ZnFe7 (P4/mmm), middle dopant–dopant configuration by DFT-r2SCAN -> shortest distance between the two Zn atoms 4.075 Å